Calculated properties

one H atom on free-standing graphene with a 21.8° tilt boundary of pentagons and heptagons, at the transition state for passing through by r²SCAN+rVV10 (remark: bonds of the sheet break open) -> harmonic wavenumber of the guest with the sheet held still (highest mode) 2211 cm-1, harmonic wavenumber of the guest with the sheet held still (2nd highest mode) 1284 cm-1, harmonic wavenumber of the guest with the sheet held still (3rd highest mode, negative if imaginary) -537 cm-1
carbon (Fd-3m, #227), tin–carbon complex (Sn_C–C_i), in its lowest form at each charge by HSE (remark: depends on the cell's size; the spin is unsure) -> transition level above the valence band top at a hydrostatic volume change of -1.5% (0/-1) 3.108 eV, transition level above the valence band top at a hydrostatic volume change of +1.5% (0/-1) 3.081 eV, transition level above the valence band top at -2% biaxial strain in the (001) plane in the most favourable orientation (0/-1) 2.894 eV, transition level above the valence band top at +2% biaxial strain in the (001) plane in the most favourable orientation (0/-1) 2.793 eV, transition level above the valence band top at -1% strain under uniaxial stress along [110] in the most favourable orientation (0/-1) 3.008 eV, transition level above the valence band top at +1% strain under uniaxial stress along [110] in the most favourable orientation (0/-1) 3.014 eV
Ru(C2H5)Cp(CO)2* → Ru(C2H4)Cp(CO)2* + H* on Ru(0001) with 7.5 co-adsorbed NH per nm², 1.59 nm² cell by harmonic transition-state theory on r²SCAN+rVV10//rev-vdW-DF2 (remark: the same calculation in rev-vdW-DF2 missed its lab check on clean surfaces' barriers; the layer has a lower arrangement that the search missed; may be too fast, as any rise to the separated fragments isn't counted) -> log10 of the forward rate constant in s⁻¹ (200 °C) 1.6, log10 of the forward rate constant in s⁻¹ (300 °C) 3.4, log10 of the forward rate constant in s⁻¹ (400 °C) 4.7
gaseous AlOBr, name: bromooxoaluminium by G0W0@ωB97X-D3(BJ)//ωB97X-D3(BJ) (remark: not checked against measurements) -> binding energy of occupied level 2 (counted from the highest, with levels of like energy grouped) 11.3 eV, binding energy of occupied level 3 (counted from the highest, with levels of like energy grouped) 12.7 eV, binding energy of occupied level 4 (counted from the highest, with levels of like energy grouped) 15.0 eV, binding energy of occupied level 5 (counted from the highest, with levels of like energy grouped) 25.6 eV, binding energy of occupied level 6 (counted from the highest, with levels of like energy grouped) 26.6 eV
β-gallium oxide (C2/m, #12), nitrogen–hydrogen complex (N_O–H_i), on the O site with 3 Ga neighbours at a mean 1.87 Å, net spin 1 μB at charge +1 and 0 μB at charge 0, in a metastable form at charge 0 by HISS (remark: one charge is never the lowest (negative U); such barriers missed their lab check, and real ones can be far lower) -> classical capture barrier from the configuration-coordinate curves (electron capture at charge +1) 0.15 eV, Marcus capture barrier (electron capture at charge +1) 0.15 eV
gas-phase ligand-exchange reaction Ti(CH3)2Br2 + Al(CH3)3 → Ti(CH3)3Br + Al(CH3)2Br by collision-limit rate theory on PBE0-D3(BJ)//ωB97X-D3(BJ) (remark: not checked against measurements; no saddle was found, and the real rate may be far lower) -> log10 of an upper bound on the rate constant in cm³ molecule⁻¹ s⁻¹ (100 °C, high-pressure limit) -11.4, log10 of an upper bound on the rate constant in cm³ molecule⁻¹ s⁻¹ (200 °C, high-pressure limit) -10.8, log10 of an upper bound on the rate constant in cm³ molecule⁻¹ s⁻¹ (300 °C, high-pressure limit) -10.5, log10 of an upper bound on the rate constant in cm³ molecule⁻¹ s⁻¹ (400 °C, high-pressure limit) -10.2
alpha-quartz silica (P3_221, #154), aluminum–sulfur complex (Al_Si–S_O), charge +2, C1 symmetry, atom: the defect's Al, with 4 O and 1 Si as neighbours by r²SCAN -> on-site force constant (stiffest axis, with all other atoms held) 42.8 eV/Å², on-site force constant (middle axis, with all other atoms held) 27.9 eV/Å², on-site force constant (softest axis, with all other atoms held) 8.20 eV/Å²
Ta at the Rh(111)/TiN(111) coincidence interface with N-terminated TiN, most stable site, one solute atom per 1.00 nm², matched at 16:13 surface cells, rotated by 13.9°, TiN strained by -0.4% and -0.4% by r²SCAN (remark: an idealized interface, with no sites tried inside the TiN) -> shortest Ta-N distance from the solute 2.09 Å, shortest Ta-Rh distance from the solute 2.62 Å, Bader charge of the Ta solute 1.94 e, Hirshfeld magnetic moment of the Ta solute 0.00 μB, Voronoi volume of the Ta solute 12.3 Å³
W(110) with adsorbed CH3Br by detailed balance with unit sticking on optB88-vdW//rev-vdW-DF2 (remark: the same calculation in rev-vdW-DF2 missed its lab check on binding energies) -> log10 of the desorption rate constant in s⁻¹ (200 °C) 6.9, log10 of the desorption rate constant in s⁻¹ (300 °C) 8.2, log10 of the desorption rate constant in s⁻¹ (400 °C) 9.2
amorphous ternary oxide containing gallium and zinc in a mole ratio of 1 to 2, O atom (neighbours Ga at 1.80 Å (which has 4 O), Ga at 1.83 Å (4 O), Zn at 1.96 Å (4 O)), defect-free, quenched sample 7, 1 eV broadening, energy scale calibrated to ZnO's measured peak by r²SCAN with half a core hole (remark: such values missed their lab check; a learned potential made the glass) -> onset of the O K-edge absorption (where the cross-section reaches 0.25 Mb) 532.94 eV, centroid of the O K-edge absorption (over 528 to 548 eV) 539.33 eV, peak energy of the O K-edge absorption (1st of 2 peaks) 537.3 eV, peak energy of the O K-edge absorption (2nd of 2 peaks) 542.5 eV
water-solvated [Sb(H3SiO4)2(OH)(H2O)] complex, seesaw, singlet, ligand bound by 2 O, protonated at O ×6; ligand, in any protonation state: silicate by B3LYP-D4/C-PCM with 12 explicit outer waters -> mean bond length from Sb to the ligand's O 2.018 Å, mean bond length from Sb to hydroxide 2.041 Å, mean bond length from Sb to water 2.700 Å, number of hydrogen bonds donated to the outer waters 6, number of hydrogen bonds accepted from the outer waters 5
Cl-covered CoSi2(111), Si-Co-Si trilayer terminated (12.8 Cl per nm², starting from the bare surface), removal of one surface atom as Co(g), 1.10 nm² cell by RPBE//r²SCAN+rVV10 (remark: not checked against measurements; a rebuilt layer, which a real surface needn't reach; an upper bound) -> removal energy (at the easiest site found, with any ligands taken from the surface) 5.58 eV
Ni substituting for Al at the Σ3 (112)[1-10] symmetric tilt grain boundary in L12 Al3Sc, 1.22 solute atoms per nm² by r²SCAN + Landauer transport (remark: this method missed its lab check on pure metals' clean boundaries; may not be converged) -> specific resistance added to the clean boundary's 0.31 fΩ m², specific resistance 2.09 fΩ m², mean electron reflection probability 54.0 %, Landauer conductance per area 0.2585 ×10¹⁵ S/m²
wurtzite gallium nitride (P6_3mc, #186), boron–zinc complex (B_Ga–Zn_Ga), charge 0, spin 1/2, about C1 symmetry, nucleus: Zn with 4 N at 2.01 to 2.14 Å, part of the defect, 3.83 Å from the atom with the most spin by r²SCAN on HSE06 geometries -> quadrupole coupling eQVzz/h of ⁶⁷Zn 12.1 MHz, net spin on the atom (in its Voronoi cell) 0.000 electrons
elementary step H2O(ads) + O(ads) → 2 OH(ads) on Rh(211) precovered with 7.5 O atoms/nm², 1.07 nm² cell by RPBE//rev-vdW-DF2 (remark: not checked against measurements) -> reaction energy (each species adsorbed separately) -0.61 eV
gaseous HfCl(NH2)2, name: diamidochlorohafnium by binary-encounter-Bethe (BEB) theory on G0W0 levels//ωB97X-D3(BJ) (remark: not checked against measurements) -> electron-impact ionization rate coefficient (Maxwellian electrons, kT = 2 eV) 1.1e-15 m³/s, electron-impact ionization rate coefficient (Maxwellian electrons, kT = 3 eV) 5.8e-15 m³/s, electron-impact ionization rate coefficient (Maxwellian electrons, kT = 5 eV) 2.8e-14 m³/s, electron-impact ionization rate coefficient (Maxwellian electrons, kT = 10 eV) 1.2e-13 m³/s